DFT results

RPBE ΔSCF on r2SCAN+rVV10 geometries predicts that a surface W atom (bonded to H and 10 W, and to C and Al of the adsorbate; 0.2 Å above the adsorbate-free surface's top heavy atom) beside the adsorbed product of the step AlMe3 → AlMe2* + Me* on clean W(110) surface (coverage 0.88 per nm²) (remark: its lab check passed, but had no case like this; the product may have lower forms) has a core-level W 4f7/2 binding energy (from the Fermi level, calibrated to one measured line) of 31.45 eV and a core-level W 4f7/2 binding-energy shift (relative to the substrate's own line) of 0.06 eV.
r2SCAN ΔSCF gives a W atom (bonded to 1 O at 2.31 Å and 8 W at 2.65 to 3.18 Å; in the electrode's outer plane) in a stack of W(110)/a-SiO2/W(110) (+1.8 O/nm²) (remark: atoms' shifts narrowly missed their lab check; one small model of the interface; the stack has a lower, rebuilt form) a core-level W 4f7/2 binding energy (from the Fermi level, calibrated to one measured line) of 31.04 eV and a core-level W 4f binding-energy shift (relative to the mean line inside the electrode) of -0.06 eV.
PBEsol ΔSCF on r2SCAN+rVV10 geometries predicts that a W atom (in F5W; bonded to 5 F, and to C of the surface) of reacted WF6 (split into CH3F5W (with CH3 from the slab, with no bond to the surface) and F (on Si)) on SiO2(101) (α-cristobalite, 4.9 Si–CH3 nm⁻²) (coverage 0.61 per nm²) (remark: its lab check passed, but had no case like this; its calibration, in a metal, may not carry over; other products may be lower; less sure, as electrons probably drifted into a level that the hole pulls down; functionals disagree widely; less sure for a transition metal in a compound) has a core-level W 4f7/2 binding energy (from the vacuum level of the adsorbate-free surface, calibrated to one measured line) of 42.46 eV.
r2SCAN ΔSCF on r2SCAN+rVV10 geometries predicts that a W atom (in C6O6W; bonded to 6 C) of reacted W(CO)6 (turned into C6H2NO6W (with NH2 from the slab, on Si)) on (0001) surface of β-Si3N4 with NH2 and NH coverages of 6.0 and 6.0 nm⁻² (coverage 0.67 per nm²) (remark: its lab check passed, but had no case like this; its calibration, in a metal, may not carry over; other products may be lower; less sure for a transition metal in a compound) has a core-level W 4f7/2 binding energy (from the vacuum level of the adsorbate-free surface, calibrated to one measured line) of 35.39 eV.
r2SCAN ΔSCF gives a W atom (bonded to 2 O at 2.03 to 2.17 Å and 8 W at 2.62 to 3.20 Å; 4.6 Å from the defect's centre; in the electrode's outer plane) at Cl on O's site (1.8 Å into the amorphous Al2O3 from the electrode's outer plane) in a stack of W(110)/a-Al2O3/W(110) (+6.2 O/nm²) (remark: atoms' shifts narrowly missed their lab check; one small model of the interface; the stack has a lower, rebuilt form; includes a wider rearrangement of the stack; atoms move off their sites) a core-level W 4f7/2 binding energy (from the Fermi level, calibrated to one measured line) of 31.14 eV and a core-level W 4f binding-energy shift (relative to the mean line inside the electrode without the defect) of 0.02 eV.
r2SCAN ΔSCF on r2SCAN+rVV10 geometries predicts that a W atom (bonded to 5 Cl, and to Al of the surface) of intact adsorbed WCl5 on clean RuAl(110) surface (coverage 1.00 per nm²) (remark: its lab check passed, but had no case like this; its calibration, in a metal, may not carry over; at best metastable, as a reacted form is lower; about the mean of a spin-split line; may include a change of magnetic state; less sure for a transition metal in a compound) has a core-level W 4f7/2 binding energy (from the Fermi level, calibrated to one measured line) of 32.31 eV.
r2SCAN ΔSCF on r2SCAN+rVV10 geometries gives a surface W atom (bonded to 6 O; 1.7 Å below the surface's top heavy atom; one of 4 alike) of bare monoclinic WO3(001) (remark: its lab check passed, but had no case like this; its calibration, in a metal, may not carry over; less sure, as electrons probably drifted into a level that the hole pulls down; functionals disagree widely; less sure for a transition metal in a compound) a core-level W 4f7/2 binding energy (from the vacuum level, calibrated to one measured line) of 41.74 eV.
LAK ΔSCF on r2SCAN geometries predicts that a W atom (bonded to 2 O at 2.04 to 2.07 Å and 6 W at 2.64 to 3.12 Å; in the electrode's outer plane that the polarization points towards) in a stack of o-phase Hf0.5Zr0.5O2 with W(001) top and bottom electrodes and 6.0 added O per nm² (remark: atoms' shifts narrowly missed their lab check; one small model of the interface; the stack has a lower, rebuilt form) has a core-level W 4f7/2 binding energy (from the Fermi level, calibrated to one measured line) of 31.38 eV and a core-level W 4f binding-energy shift (relative to the mean line inside the electrode) of 0.35 eV.
r2SCAN ΔSCF on r2SCAN+rVV10 geometries predicts that bare WC(0001), ending in W (remark: its lab check passed, but had no case like this; its calibration, in a metal, may not carry over) has a core-level W 4f7/2 binding energy (interior line, in the bulk, from the Fermi level, calibrated to one measured line) of 31.37 eV.
PBEsol ΔSCF on r2SCAN+rVV10 geometries gives a W atom (bonded to 6 C) of intact adsorbed W(CO)6 on hydroxylated m-HfO2(-111) slab with 2.3 singly coordinated and 2.3 bridge-bonded OH groups per nm² of surface (coverage 0.76 per nm²) (remark: its lab check passed, but had no case like this; its calibration, in a metal, may not carry over; a bond of the surface opens; less sure for a transition metal in a compound) a core-level W 4f7/2 binding energy (from the vacuum level of the adsorbate-free surface, calibrated to one measured line) of 36.42 eV.
LAK ΔSCF on r2SCAN geometries gives a W atom (bonded to 1 O at 2.10 Å, 8 W at 2.52 to 3.20 Å and 1 Hf at 2.92 Å; 0.3 Å into the electrode from the electrode's outer plane) in a stack of W(110)/a-HfO2/W(110) (+6.2 O/nm²) (remark: atoms' shifts narrowly missed their lab check; one small model of the interface; the stack has a lower, rebuilt form) a core-level W 4f7/2 binding energy (from the Fermi level, calibrated to one measured line) of 30.83 eV and a core-level W 4f binding-energy shift (relative to the mean line inside the electrode) of -0.33 eV.
RPBE ΔSCF on r2SCAN+rVV10 geometries gives a W atom (bonded to 6 F, and to Ni of the surface) of intact adsorbed WF6 on clean NiAl(110) surface (coverage 1.08 per nm²) (remark: its lab check passed, but had no case like this; partly dissociated, with a bond stretched by over 18%; may be in another magnetic state; its calibration, in a metal, may not carry over; at best metastable, as a reacted form is lower; less sure for a transition metal in a compound) a core-level W 4f7/2 binding energy (from the Fermi level, calibrated to one measured line) of 33.73 eV.
PBEsol ΔSCF on r2SCAN+rVV10 geometries predicts that a W atom (in F5W; bonded to 5 F, and to 2 O of the surface) of reacted WF6 (split into F5W (on O and Zr) and F (on Zr)) on bare m-ZrO2(-111) surface (coverage 0.75 per nm²) (remark: its lab check passed, but had no case like this; its calibration, in a metal, may not carry over; other products may be lower; less sure, as electrons probably drifted into a level that the hole pulls down; functionals disagree widely; less sure for a transition metal in a compound) has a core-level W 4f7/2 binding energy (from the vacuum level of the adsorbate-free surface, calibrated to one measured line) of 41.40 eV.
HSE06 ΔSCF on r2SCAN+rVV10 geometries predicts that a W atom (bonded to 6 Cl) of gaseous tungsten hexachloride (WCl6) (isolated molecule) (remark: its lab check passed, but lacked some of these elements; its calibration, in a metal, may not carry over; functionals disagree widely; less sure for a transition metal in a compound) has a core-level W 4f7/2 binding energy (from the vacuum level, calibrated to one measured line) of 43.82 eV.
RPBE ΔSCF on r2SCAN+rVV10 geometries gives a W atom (in C5O5W; bonded to 5 C and O, and to 3 Rh of the surface) of the adsorbed product of the step W(CO)5* → W(CO)4* + CO* (earlier: W(CO)6 dissociates at its bond to CO) on clean Rh(111) surface (coverage 1.01 per nm²) (remark: its lab check passed, but had no case like this; its calibration, in a metal, may not carry over; the product may have lower forms; less sure for a transition metal in a compound) a core-level W 4f7/2 binding energy (from the Fermi level, calibrated to one measured line) of 31.20 eV.
r2SCAN ΔSCF on r2SCAN+rVV10 geometries predicts that a surface W atom (bonded to 3 N; 0.3 Å below the surface's top heavy atom; one of 8 alike) of bare tetragonal W2N(001), of the β-Mo2N type (remark: its lab check passed, but had no case like this; the surface is metastable, as it has a lower form; its calibration, in a metal, may not carry over) has a core-level W 4f7/2 binding energy (from the Fermi level, calibrated to one measured line) of 31.97 eV.
r2SCAN ΔSCF on r2SCAN+rVV10 geometries predicts that a W atom (in F5W; bonded to 5 F, and to 2 O of the surface) of the adsorbed product of the step WF6 → WF5* + F* on 0.5 ML O(3-fold hollow)/Mo(110)-(2×1) (coverage 0.89 per nm²) (remark: its lab check passed, but had no case like this; its calibration, in a metal, may not carry over; the product may have lower forms; less sure for a transition metal in a compound) has a core-level W 4f7/2 binding energy (from the Fermi level, calibrated to one measured line) of 34.30 eV.